Computed values

formula; space group; system; theory; result; observed
spinel Sn3N4; #227; at the r2SCAN geometry; r2SCANh; theoretical minimum direct band gap 1.57 eV; band gap 1.55 eV (γ, spinel)
hP12-WB2; P63/mmc; -; B3LYP; ΔEf -0.2 eV atom⁻¹; -